Calculated properties

tetragonal Zn$_8$Cu$_4$La (space group I4/mmm) by DFT (r2SCAN) -> imaginary dielectric function ε$_2$ (interband only) at 0.5 eV 142, imaginary dielectric function ε$_2$ (interband only) at 0.75 eV 72, imaginary dielectric function ε$_2$ (interband only) at 1 eV 39, imaginary dielectric function ε$_2$ (interband only) at 1.25 eV 30, imaginary dielectric function ε$_2$ (interband only) at 1.5 eV 23, imaginary dielectric function ε$_2$ (interband only) at 2 eV 22
SbNH3F6 (space group C2/c) by r2SCAN+rVV10 -> theoretical E$_g$ 6.0 eV
cubic Sn$_{12}$Au$_4$La (space group Im$\bar{3}$) by DFT (r2SCAN) -> absorption cross section per particle volume (C$_{abs}$/V) for a small sphere immersed in water, 400 to 700 nm 9.8 μm²/μm³, absorption cross section per particle volume (C$_{abs}$/V) for a small sphere immersed in water, 700 to 1350 nm 2.3 μm²/μm³
monoclinic HgKPS$_4$ (space group P2$_1$/m) by r2SCAN+rVV10 -> theoretical smallest valence-to-conduction band separation at the same k-point 1.77 eV, theoretical band gap including spin-orbit coupling 1.66 eV
AlNbCl8 (space group Cmcm) by r2SCAN+rVV10 shifted to the HSE06 gap -> direct optical absorption onset E$_{onset}$ at 1 μm⁻¹ 3.43 eV, theoretical offset of the absorption onset above the band gap 0.17 eV, direct optical absorption onset E$_{onset}$ at 10 μm⁻¹ 3.72 eV, direct-transition absorption coefficient α(589 nm) 0.00 per μm, η$_{max}$ of an ideal 0.5 μm thick solar cell (direct transitions only) 1.7 %
monoclinic SnPu$_2$Tl$_3$Te$_6$ (space group C2/m) by r2SCAN+rVV10 -> max. atomic-sphere spin moment m$_s$ 4.81 Bohr magnetons
tetragonal Ru$_4$La$_2$Ge$_3$P (space group P4mm) by DFT (r2SCAN) -> bulk elastic modulus 124 GPa
monoclinic VLiP$_2$O$_7$ (space group P2$_1$) by r2SCAN+U -> average QTAIM atomic volume of Li 3.5 Å^3, average QTAIM atomic volume of V 8.0 Å^3, average QTAIM atomic volume of P 2.8 Å^3, average QTAIM atomic volume of O 15.9 Å^3